Calculated properties

## Rb3P6N11 (P4132)
r2SCAN meta-GGA results
distance to the next valence band: 0.17 eV

## CaMgGeCl6 (P42nm)
r²SCAN+rVV10 results
distance to the next valence band: 0.00 eV

## A-type Ho2O3
r2SCAN meta-GGA results
distance to the next valence band: 0.42 eV

## YAgSnS3 (Pnma)
r2SCAN meta-GGA results
distance to the next valence band: 0.15 eV

## trigonal ordered NaSe0.75S0.25 (P3m1)
r2SCAN meta-GGA results
distance to the next valence band: 0.00 eV

## BaGa4Te7 (Pmn21)
r²SCAN+rVV10 results
distance to the next valence band: 0.00 eV

## Li2HgCl4 (P-42m)
r²SCAN+rVV10 results
distance to the next valence band: 0.00 eV

## monoclinic C4H5FO2 (P21/c)
r²SCAN+rVV10 results
distance to the next valence band: 0.00 eV

## monoclinic TmSc2In3Se6 (thulium scandium indium selenide) (C2/m)
r²SCAN+rVV10 results
distance to the next valence band: 1.52 eV

## orthorhombic C9H7FN2O (P212121)
r²SCAN+rVV10 results
distance to the next valence band: 0.00 eV

## monoclinic Si (Cm)
r2SCAN meta-GGA results
distance to the next valence band: 0.22 eV

## monoclinic AgHgI (silver mercury iodide) (Pm)
r²SCAN+rVV10 results
distance to the next valence band: 0.57 eV

## cubic NdAlO3
r2SCAN meta-GGA results
distance to the next valence band: 0.00 eV

## cubic LiVRhGa intermetallic (F-43m)
r2SCAN meta-GGA results
distance to the next valence band: 1.96 eV

## orthorhombic KNa2Sn2Cl7 (potassium sodium tin chloride) (Imm2)
r²SCAN+rVV10 results
distance to the next valence band: 0.30 eV

## orthorhombic RbNaPtP2 (rubidium sodium platinum phosphide) (Cmcm)
r2SCAN meta-GGA results
distance to the next valence band: 0.92 eV